Calculated properties

[HSE06 on r2SCAN geometries] amorphous In-Ga-Zn-O (In:Ga:Zn = 10:1:1), In atom (bonded to 5 O; 3.73 Å from the defect) at an O vacancy holding one H (charge -1; as H on metal; the missing O was bonded to 4 In; nearest metals In at 1.7 Å, In at 1.9 Å, In at 2.2 Å, In at 3.1 Å and In at 3.7 Å) (remark: such values missed their lab check, which had only other elements; a learned potential made the glass; it may ionize in a larger cell; metals trap two of the electrons, and in HSE06 such forms are almost never as stable as charge +1): ¹¹⁵In NMR quadrupolar coupling parameter C_Q = -102 MHz